Simulation summary

At the transition-state theory on r2SCAN+rVV10 level, the reaction HfCl4 → HfCl3* + Cl* at a full inhibitor layer of trimethoxy(propyl)silane (bound by Si(nPr)(OMe)3 → SiC6H15O3* + ½ H2; 1.9 per nm²), less one molecule per cell, on bare Ru(0001) (1.57 nm² cell, gas at 10 Pa) (remark: not checked against measurements; with estimated vibrations) shows a Arrhenius activation energy of the reaction from the adsorbed state (250 °C) of 0.35 eV, a log10 of the prefactor of the reaction from the adsorbed state in s⁻¹ (250 °C) of 13.1, a log10 of the rate constant of the reaction from the adsorbed state in s⁻¹ (250 °C) of 9.7, a log10 of the reverse rate constant in s⁻¹ (250 °C) of 11.9 and a log10 of the forward rate per site in s⁻¹, ignoring the reverse reaction (250 °C) of 4.1.